First-principles data

RPBE on r2SCAN geometries predicts that beryllium on the silicon site in NbSi2 (niobium disilicide) (P6_222) (remark: not checked against measurements) has a solution energy of Be relative to bulk Be and bulk Si of 0.71 eV.
optB86b-vdW on r2SCAN geometries gives Zn on Si's site in IrSi (Pnma) (remark: not checked against measurements) a solution energy of Zn relative to bulk Zn and bulk Si of 1.60 eV.
PBEsol on r2SCAN geometries predicts that Ta interstitial in a-Al2O3 (charge q = +2, EF − E_VBM = Eg/2, mean of the per-cell minimum-energy sites) (remark: not checked against measurements; a learned potential made the glass) has a solution energy with bulk tantalum as the reference state of 1.61 eV and a formation energy with μ_Ta set to the energy of an isolated Ta atom of -7.32 eV.
optB86b-vdW on r2SCAN geometries gives interstitial V in MoSi2 (I4/mmm) (remark: not checked against measurements; may not be converged with the cell's size) an E_sol(V) vs. bulk V of 5.61 eV.
RPBE on r2SCAN geometries predicts that K on Ti's site in TiSi2 (Fddd) (rich limits set by the pure elements or spontaneous vacancies, ignoring other compounds) (remark: not checked against measurements) has a solution energy of K under Ti-rich conditions, relative to bulk K of 7.42 eV and a solution energy of K under Si-rich conditions, relative to bulk K of 5.87 eV.
optB86b-vdW on r2SCAN geometries predicts that an interstitial magnesium atom in Ta2C (tantalum hemicarbide) (P-3m1) (remark: not checked against measurements) has an E_sol(Mg) vs. bulk Mg of 6.93 eV.
r2SCAN+rVV10 on rescaled r2SCAN geometries predicts that chlorine trapped by the palladium vacancy in Pd2Si (palladium silicide) (P-62m) (of the inequivalent Pd sites the lowest, Cl surrounded by 6 Pd and 5 Si, displaced host Si, vacancy formation counted, Cl obtained from HCl with evolution of H2, pure palladium as reference for the removed Pd) (remark: not checked against measurements) has a solution energy E_sol excluding zero-point energy of 3.33 eV and a solution energy including r2SCAN zero-point energy of 3.32 eV.
r²SCAN predicts that Co interstitial in a-Ge2As3Se5 (for q = 0, averaged over cells with only the lowest-energy site of each counted) (remark: not checked against measurements; a learned potential made the glass; the guest binds to a flaw of the glass in some cells; the glass settled further in some cells) has a solution energy with bulk cobalt as the reference state of 0.18 eV and a formation energy with μ_Co set to the energy of an isolated Co atom of -4.45 eV.
PBEsol on r2SCAN geometries predicts that an interstitial cobalt atom in RuSi (ruthenium monosilicide) (Pm-3m) (remark: not checked against measurements; a structure wasn't relaxed in its final electronic state) has an E_sol(Co) vs. bulk Co of 5.49 eV.
optB86b-vdW on r2SCAN geometries gives Ta on Mo's site in MoP (P-6m2) (remark: not checked against measurements) a solution energy of Ta relative to bulk Ta and bulk Mo of -0.33 eV.
RPBE on r2SCAN geometries gives an interstitial rhodium atom in NiSi2 (nickel disilicide) (Fm-3m) (remark: not checked against measurements; it pushes an atom of Ni off its site) an E_sol(Rh) vs. bulk Rh of 0.11 eV.
r²SCAN gives a single Ba impurity in porous organosilicate glass (SiCOH) with methyl groups numbering two-thirds of the Si atoms (charge q = +1, EF − E_VBM = Eg/2, mean of the per-cell minimum-energy sites) (remark: not checked against measurements; the glass is a bond-switching model) a solution energy with bulk barium as the reference state of -0.72 eV and a formation energy with μ_Ba set to the energy of an isolated Ba atom of -2.73 eV.
r²SCAN predicts that Zr on Rh's site in RhAl (Pm-3m) (rich limits set by the pure elements or spontaneous vacancies, ignoring other compounds) (remark: not checked against measurements; may not be converged with the cell's size) has a solution energy of Zr under Rh-rich conditions, relative to bulk Zr of 3.24 eV and a solution energy of Zr under Al-rich conditions, relative to bulk Zr of 1.46 eV.
optB86b-vdW on r2SCAN geometries gives V on Zr's site in ZrB2 (P6/mmm) (remark: not checked against measurements; may not be converged with the cell's size) a solution energy of V relative to bulk V and bulk Zr of 1.89 eV.
PBE0-D3(BJ) on r2SCAN+rVV10 geometries predicts that one N2 molecule in La2Si2O7 in non-crystalline form (most stable site in a single supercell, center 2.37 Å from the nearest unperturbed host atom, shortest guest–host distance d(N–O) = 2.40 Å) (remark: not checked against measurements; a learned potential made the glass) has a solution energy E_sol (gas-phase reference, negative = bound) of 0.55 eV.
optB86b-vdW on r2SCAN geometries gives an interstitial indium atom in TaSi2 (tantalum disilicide) (P6_222) (remark: not checked against measurements; it pushes an atom of Si off its site) an E_sol(In) vs. bulk In of 5.62 eV.
r²SCAN gives oxygen trapped by the zirconium vacancy in ZrSi2 (zirconium disilicide) (Cmcm) (O adjacent to 2 Si, relative to the defect-free crystal and gas-phase O2, pure Zr as reservoir for the removed Zr) (remark: not checked against measurements) a solution energy E_sol excluding zero-point energy of 1.53 eV and a ZPE-corrected solution energy of 1.56 eV.
RPBE on r2SCAN geometries predicts that calcium on the nickel site in NiSi (nickel monosilicide) (Pnma) (remark: not checked against measurements) has a solution energy of Ca relative to bulk Ca and bulk Ni of 4.04 eV.
rev-vdW-DF2 on r2SCAN+rVV10 geometries predicts that one H2 molecule in amorphous ZnSnO3 (at one cell's lowest site, centred 2.32 Å from the nearest atom of the undisturbed glass, closest contact H to O 2.23 Å) (remark: not checked against measurements; a learned potential made the glass; for the intact gas, which may also react with the glass) has a solution energy E_sol (gas-phase reference, negative = bound) of 0.37 eV.
optB86b-vdW on r2SCAN geometries predicts that tungsten on the nickel site in Ni3Si (trinickel silicide) (Pm-3m) (Δμi ≤ 0 and vacancy E_f ≥ 0 as the only bounds on the rich limits, no limits from other compounds) (remark: not checked against measurements) has a solution energy of W under Ni-rich conditions, relative to bulk W of 1.76 eV and a solution energy of W under Si-rich conditions, relative to bulk W of 1.16 eV.
RPBE on r2SCAN geometries gives Ir on Nb's site in Nb2N (P-31m) (rich limits set by the pure elements or spontaneous vacancies, ignoring other compounds) (remark: not checked against measurements) a solution energy of Ir under Nb-rich conditions, relative to bulk Ir of 2.54 eV and a solution energy of Ir under N-rich conditions, relative to bulk Ir of 1.32 eV.
r²SCAN gives an interstitial rhodium atom in IrO2 (iridium oxide) (P4_2/mnm) (remark: not checked against measurements) an E_sol(Rh) vs. bulk Rh of 4.92 eV.
RPBE on r2SCAN geometries gives an extra Nb atom in amorphous W39Si23N38 (relaxed from the largest voids, mean over sites) (remark: not checked against measurements; a learned potential made the glass; the glass settled further at some sites; an estimate, as the glass settled further at some sites) a solution energy with bulk niobium as the reference state of -0.69 eV.
PBEsol on rescaled r2SCAN geometries predicts that boron trapped by the carbon vacancy in Mo2C (dimolybdenum carbide) (Pbcn) (B adjacent to 6 Mo, counting the cost of creating the vacancy, α-rhombohedral boron as B source, pure C as sink for the removed atom) (remark: not checked against measurements) has a solution energy E_sol excluding zero-point energy of 0.05 eV.